gaseous Ni(OH)(dmamp)⁻, doublet, anion of: (1-dimethylamino-2-methyl-2-propoxo)(hydroxo)nickel / ωB97X-D3(BJ) / shortest Ni-O distance (center to ligand) 1.892 Å / longest Ni-O distance (center to ligand) 1.949 Å / Ni-N distance 2.174 Å / smallest N-Ni-O angle 84 degrees / largest N-Ni-O angle 106 degrees / O-Ni-O angle 169 degrees